Simulation summary

Task: estimate the LDA result for ordered In0.75Ga0.25Se0.75S0.25 (P3m1, trigonal).
Answer: hole effective mass (harmonic mean over directions) 0.139 m0, Hill shear modulus 15.98 GPa, Young's modulus E in the Hill approximation 40.83 GPa, C11 79.26 GPa and C12 25.22 GPa

Task: estimate the PBE+D4 result for a two-dimensional crystal of InSe.
Answer: hole effective mass (harmonic mean over directions) 3.461 m0

Task: estimate the r²SCAN+rVV10 result for ordered Sr0.5Ca0.5HfO3 (I-42m, tetragonal).
Answer: hole effective mass (harmonic mean over directions) 1.086 m0

Task: estimate the rev-vdW-DF2 result for ordered W0.75Mo0.25Te2 (Pmm2, orthorhombic) (remark: doubtful).
Answer: hole effective mass (harmonic mean over directions) 0.542 m0

Q: What does WC give for vacancy-ordered double perovskite K2TiCl6 (Fm-3m, cubic) (remark: doubtful)?
A: The hole effective mass (harmonic mean over directions) is 1.406 m0.

Q: What does GGA-PBE give for InAlSb2 (P-4m2) (+3% shear strain between [001] and [110])?
A: The hole effective mass (harmonic mean over directions) is 0.114 m0, the strain energy is 2.852 meV per atom and the σ_shear is 0.913 GPa.

Task: estimate the LDA result for CdSnO3 (C2/m, monoclinic) (remark: doubtful).
Answer: hole effective mass (harmonic mean over directions) 2.035 m0

Q: What does LDA give for ScAlO3 (R32, rhombohedral) (pressure: 4 GPa) (remark: doubtful)?
A: The hole effective mass (harmonic mean over directions) is 1.741 m0.

Task: estimate the revPBE+D3(BJ) result for lonsdaleite (C) (P6_3/mmc, hexagonal) (under biaxial strain of +0.8% in the (0001) plane).
Answer: hole effective mass (harmonic mean over directions) 0.456 m0, strain energy 2.913 meV per atom and ⟨σ∥⟩ (tension positive) 10.22 GPa
In the lab, unstrained C (diamond, Fd-3m) shows a hole mass of 0.75 m_e (298 K).

Q: What does r²SCAN give for β-Sn3N4 (remark: doubtful)?
A: The hole effective mass (harmonic mean over directions) is 2.686 m0.

Task: estimate the GGA-PBE result for Cs2SiCl3I3 (R3m, rhombohedral).
Answer: hole effective mass (harmonic mean over directions) 0.669 m0

Q: What does revTPSS give for TaSbO5 (I4mm, tetragonal) (remark: doubtful)?
A: The hole effective mass (harmonic mean over directions) is 1.422 m0.

Task: estimate the vdW-DF-cx result for m-HfO2 (under biaxial strain of -0.75% in the (001) plane) (remark: doubtful).
Answer: hole effective mass (harmonic mean over directions) 2.646 m0

Q: What does r²SCAN give for ScCu2InO4 (C2/m) (remark: doubtful)?
A: The hole effective mass (harmonic mean over directions) is 3.550 m0.

Q: What does GGA-PBE give for BaAl2HfO6 (P4/mmm, tetragonal) (pressure: 6 GPa) (remark: doubtful)?
A: The hole effective mass (harmonic mean over directions) is 2.005 m0.

Q: What does GGA-PBEsol give for AgCrS2 (R3m, rhombohedral) (under biaxial strain of -1.5% in the (0001) plane) (remark: doubtful)?
A: The hole effective mass (harmonic mean over directions) is 0.765 m0.